DFT results

r²SCAN ΔSCF predicts that a Ga atom (with a share of the trapped electrons; neighbours O at 1.85, 1.89 and 1.92 Å; nearest metal Ga at 2.41 Å; 5.18 Å from the defect) at interstitial H (charge -1; as a hydroxyl; nearest metals Ga at 2.4 Å, Ga at 2.6 Å, Ga at 2.8 Å, Ga at 2.8 Å and Ga at 2.9 Å) in amorphous Ga2O3 (remark: not checked against measurements; a learned potential made the glass; metals trap two of the electrons; without the cell's charged background, about 0.2 eV higher per unit of positive charge) has a core-level Ga 2p binding-energy shift (relative to its element's mean in the defect-free film) of -0.37 eV.